ωB97M-V with measured sublimation enthalpies and rev-vdW-DF2's formation energy of the solid run on reaction Ti(C6H6)2(g) + 1/2 Si2H6(g) → TiSi(s) + 2 C6H6(g) + 3/2 H2(g) (remark: this method missed its lab check) finished: enthalpy of reaction at 298 K = -2.63 eV
HSE06 on r2SCAN geometries run on amorphous In-Ga-Zn-O (In:Ga:Zn = 1:3:2), O atom (bonded to 1 In and 2 Ga; 3.94 Å from the defect) at interstitial H (charge +1; as a hydroxyl; nearest metals Ga at 2.5 Å, Ga at 2.5 Å, Ga at 3.3 Å, Zn at 3.4 Å and Ga at 3.5 Å) (remark: such values missed their lab check; a learned potential made the glass) finished: ¹⁷O NMR quadrupolar coupling parameter C_Q = 4.59 MHz
r2SCAN+rVV10 run on Mg/W co-substituted Pca2₁ Hf0.5Zr0.5O2 (Mg on 3.12% of cation sites, W on 3.12% of cation sites), stress-free, one quasi-random Hf15Zr15MgWO64 cell, uniform polarization reversal with oxygen crossing the cation planes, through Pbcm (remark: this method missed its lab check; real films switch at far lower fields) finished: intrinsic switching field from the maximum slope of the energy path, forward = 16.0 MV/cm, homogeneous-switching coercive field from the path's steepest slope, backward = 15.9 MV/cm
detailed balance with unit sticking on optB88-vdW//rev-vdW-DF2 run on CH3CH2CH2CH3 adsorbed on Ir(100) (remark: the same calculation in rev-vdW-DF2 missed its lab check on binding energies) finished: log10 of the desorption rate constant in s⁻¹ at 200 °C = 8.8, log10 of the desorption rate constant in s⁻¹ at 300 °C = 10.0, log10 of the desorption rate constant in s⁻¹ at 400 °C = 10.8
r2SCAN-D4//ωB97X-D3(BJ) run on gas-phase ion-pair formation e⁻ + Sc(NH2)(NEtMe)2 → Sc(NEtMe)2⁺ (rearranged) + NH2⁻ + e⁻ (remark: not checked against measurements) finished: E_th (thermochemical, 0 K) = 8.38 eV
r2SCAN ΔSCF on r2SCAN+rVV10 geometries run on uncovered (111) face of aluminum, Si atom (bonded to 3 H and N) of intact adsorbed SiH3(NMe2), coverage 0.91 per nm² (remark: not checked against measurements) finished: core-level Si 2p3/2 binding-energy shift (relative to Si bonded to 3 H and N in gaseous SiH3(NMe2), after adding the adsorbate-free surface's work function) = -0.81 eV, initial-state part of the Si 2p3/2 shift (relative to Si bonded to 3 H and N in gaseous SiH3(NMe2), after adding the adsorbate-free surface's work function) = 1.58 eV, final-state (screening) part of the Si 2p3/2 shift (relative to Si bonded to 3 H and N in gaseous SiH3(NMe2), after adding the adsorbate-free surface's work function) = -2.39 eV
RPBE//rev-vdW-DF2 run on elementary step H2O* → OH* + H* on the Ru(10-15) surface precovered by 1.2 chd nm⁻², 1.69 nm² cell, chd: 1,3-cyclohexadiene (remark: any barrier to entering the layer is left out) finished: transition-state energy referenced to the vapour-phase reactant = 0.53 eV
rev-vdW-DF2//r2SCAN+rVV10 run on H/Ge(100)-(2×1) with H-Ge-Ge-H dimers, etch step (*Ge)2(*GeH)Ge• + SF4(g) → (*Ge)2(*GeH)GeF + SF3(g) (the dangling bond taking F from SF4), 1.28 nm² cell (remark: r2SCAN+rVV10 missed its lab check on barriers; semilocal DFT tends to lower or remove radicals' barriers) finished: forward barrier from the adsorbed state = 0.37 eV, TS energy relative to isolated reactants = -0.09 eV, E_a,rev (from adsorbed products) = 1.22 eV, overall activation energy (maximum energy rise from any state to any later state, desorption included) = 0.56 eV
PBEsol on HSE06 geometries run on GaAs, W_Ga center, charge +1, spin 1, about Td symmetry, nucleus: As with 1 W at 2.46 Å and 3 Ga at 2.49 Å, 2.46 Å from the atom with the most spin, mean of 4 alike finished: ⁷⁵As nuclear quadrupole coupling constant = -53.6 MHz, net spin within the atom's Voronoi cell = 0.021 electrons
HISS run on O_i in the interfacial region of HfO2 on Ge(001), 5.9 Å into the amorphous HfO2 from interface 1, the upper (001) face of Ge against HfO2, bonded to 3 Hf + 1 O at charge 0, bonded to 3 Hf at charge -2 (remark: one site in one model; shallow levels aren't counted; includes a wider rearrangement of the stack; the defect moves or rebonds away from this site; its depth differs with its charge) finished: stable charge state at the Ge VBM = 0.00 e, defect charge state with the Fermi level at the Ge conduction band edge = -2 e
HSE06 on r2SCAN geometries run on amorphous Ga2O3, O atom (bonded to 3 Ga at 1.84 to 2.04 Å), defect-free, quenched sample 8 (remark: such values missed their lab check; a learned potential made the glass) finished: ¹⁷O NMR quadrupolar coupling parameter C_Q = 5.82 MHz
TASK run on Sb in the Si dangling-bond site backed by two Si and one O, near the interface between HfO2 and Si(001), 0.6 Å into the Si from interface 2, the lower (001) face of Si against HfO2 (remark: one site in one model; the same calculation in HSE06 missed its lab check) finished: E_t − E_v (0/-2), Si = 0.92 eV